DFT results

| formula | system | theory | remark | standard deviation over atoms of the initial-state In 1s shift [eV] | lowest initial-state In 1s binding-energy shift (relative to their mean) [eV] | highest initial-state In 1s binding-energy shift (relative to their mean) [eV] |
|---|---|---|---|---|---|---|
| amorphous In-Ga-Zn oxide (In:Ga:Zn = 2:1:3) | 24 In atoms, defect-free, quenched sample 6 | r2SCAN | not checked against measurements; a learned potential made the glass | 0.25 | -0.41 | 0.53 |
| amorphous 3:2:1 indium-gallium-zinc oxide | 36 In atoms, defect-free, quenched sample 6 | r2SCAN | not checked against measurements; a learned potential made the glass | 0.25 | -0.62 | 0.59 |